formula; system; theory; remark; ¹¹⁵In quadrupolar coupling constant C_Q [MHz]; asymmetry parameter η of the electric field gradient tensor
amorphous InGaZnO₄ cooled from the melt at 270 K/ps; "In atom (bonded to 5 O; 3.42 Å from the defect) at interstitial H (charge -1; as a hydroxyl; nearest metals Ga at 2.2 Å, In at 2.6 Å, In at 2.6 Å, Zn at 2.9 Å and In at 3.4 Å)"; r2SCAN; "such values missed their lab check, which had only other elements; a learned potential made the glass; it may ionize in a larger cell; metals trap two of the electrons, and in HSE06 such forms are almost never as stable as charge +1"; 171; 0.89